First-principles data

DFT-r2SCAN run on BaAs2 (C2/c) finished: lowest optical phonon frequency at Γ (imaginary shown as negative) = 47.49 cm⁻¹